First-principles data

Within r2SCAN meta-GGA, a vacancy on the Si sublattice (V_Si) in RhSi [No. 62] (remark: not checked against measurements) is found to have a migration volume (along c) of 4.5 Å³, a Vineyard attempt frequency (along c) of 3.5 THz and a magnitude of the saddle's imaginary frequency (along c) of 2.4 THz.

Within r2SCAN meta-GGA, a native Re interstitial (Reᵢ) in Re₂Al [No. 139] (remark: not checked against measurements; a lower path may exist) is found to have a migration volume (along c) of 0.2 Å³, a Vineyard attempt frequency (along c) of 37 THz and a magnitude of the saddle's imaginary frequency (along c) of 2.3 THz.